DFT results

When TiMo in Cmmm (+3.38% shear strain between [100] and [010]) is calculated with PET-OMAD-S (machine-learned potential) (remark: without LO-TO splitting), the top zone-centre optical mode is 237 1/cm.
When B1 ZrN (+4.5% biaxial strain in (110), no Poisson relaxation) is calculated with GGA-PBEsol, the lowest ω_opt(Γ) (< 0 if imaginary) is 378.4 1/cm.